{"formula": "Au4In3Sb3", "sg": "P3m1, no. 156", "xc": "HSE06", "mean density of states in a window of roughly ±0.2 eV centred on EF [states/eV per atom]": 0.326}